Computed values

[harmonic transition-state theory on rev-vdW-DF2] the reaction Co(tmeda)Cl2* + Si* → Co(tmeda)Cl* + SiCl* on Si-terminated CoSi2(111), tmeda: tetramethylethylenediamine (remark: this method missed its lab check on barriers; the barrier may be too low, as DFT didn't follow the whole path): lg(k_rev/s⁻¹) at 300 °C, site-normalised, unit coverages = 6.0
[harmonic transition-state theory on r2SCAN+rVV10//rev-vdW-DF2] elementary step Rh(CF3C(O)CC(CF3)O)(CO)2* → Rh(CO)2* + CF3C(O)CC(CF3)O* over the Rh(111) slab (remark: the same calculation in rev-vdW-DF2 missed its lab check on barriers; a ligand is bound by another atom than usual; the saddle has no imaginary mode on a rigid slab; the barrier may be far too high, as the path may not begin at the reactant's lowest pose; the slab's lower magnetic state isn't used): lg(k_rev/s⁻¹) at 300 °C, site-normalised, unit coverages = 9.8
[harmonic transition-state theory on RPBE//rev-vdW-DF2] elementary step HI* → H* + I* on F/Mo(110) (F precoverage 10.7 nm⁻²), 1.12 nm² surface supercell (remark: the layer rearranges into a higher form than its reference, and a lower one may exist; the layer has a lower arrangement that the search missed; the saddle is mainly another motion than the bond's breaking): lg(k_rev/s⁻¹) at 300 °C, site-normalised, unit coverages = -5.5
[harmonic transition-state theory on rev-vdW-DF2] reaction Ir(C2H4)2(acac)* + O* → Ir(C2H4)2* + CH3C(O)2CHC(CH3)O* on Ir(100), acac: acetylacetonate (remark: this method missed its lab check on barriers; a bond is so stretched that an adsorbate may be little more than its pieces; the path may rise further; only an estimate, as no saddle converged): lg(k_rev/s⁻¹) at 300 °C, site-normalised, unit coverages = -1.7
[harmonic transition-state theory on RPBE//rev-vdW-DF2] elementary step N2O* ⟶ N2* + O* on a Ru(0001) surface precovered with trimethylenemethane, C(CH2)3, at 2.9 nm⁻², 1.02 nm² cell, tmm: trimethylenemethane (remark: the saddle has no imaginary mode on a rigid slab; the saddle is mainly another motion than the bond's breaking): lg(k_rev/s⁻¹) at 300 °C, site-normalised, unit coverages = -10.9, decadic logarithm of the reactive sticking coefficient at 300 °C in the absence of blocking by the layer = -8.8
[harmonic transition-state theory on RPBE//rev-vdW-DF2] Si3H8(ads) → SiH3SiHSiH3(ads) + H(ads) on Mo3Si(110) (Si termination, Si precoverage 8.9 nm⁻²), 1.35 nm² surface supercell (remark: the barrier may be too low, as DFT didn't follow the whole path): lg(k_rev/s⁻¹) at 300 °C, site-normalised, unit coverages = -1.9, log10 of the fraction of gas-phase collisions with the surface that lead to reaction at 300 °C = -12.8
[harmonic transition-state theory on optB88-vdW//rev-vdW-DF2] dissociation of adsorbed Si3H8 into adsorbed SiH3SiH2 and SiH3 on the Si-terminated Mo5Si3(110) surface (remark: the same calculation in rev-vdW-DF2 missed its lab check on barriers; it probably has a faster way to split; only an estimate, as no saddle converged; a reactant or product has no intact minimum): lg(k_rev/s⁻¹) at 300 °C, site-normalised, unit coverages = -3.5
[harmonic transition-state theory on optB88-vdW//rev-vdW-DF2] dissociation of adsorbed SiCl3N(C(CH3)(NCH(CH3)2))(CH(CH3)2) into adsorbed iPr-amd and adsorbed SiCl3 on the Ni/Si-terminated NiSi(010) surface (axes b < a < c), iPr-amd: N,N'-diisopropylacetamidinate (remark: the same calculation in rev-vdW-DF2 missed its lab check on barriers; the path may rise further; only an estimate, as no saddle converged): lg(k_rev/s⁻¹) at 300 °C, site-normalised, unit coverages = -9.9, log10 of the fraction of gas-phase collisions with the surface that lead to reaction at 300 °C = -4.0
[harmonic transition-state theory on RPBE//rev-vdW-DF2] the reaction Ti(CH3)2Cp2* → Ti(CH2)(CH3)Cp2* + H* on Si/Ti-terminated C54-TiSi2(131) (axes a < b < c) (remark: an adsorbate's ring lies on the surface, and has nearly left its metal; the barrier may be too low, as DFT didn't follow the whole path): lg(k_rev/s⁻¹) at 300 °C, site-normalised, unit coverages = 13.1
[harmonic transition-state theory on r2SCAN+rVV10//rev-vdW-DF2] reaction Al(N(CH3)2)(EtCp)* → Al(N(CH3)2)* + (EtCp)* on Al-terminated NiAl(100) (remark: the same calculation in rev-vdW-DF2 missed its lab check on barriers; the barrier may be far too high, as the top wasn't joined to the reactant; no saddle, as the path falls straight to the products): lg(k_rev/s⁻¹) at 300 °C, site-normalised, unit coverages = 1.5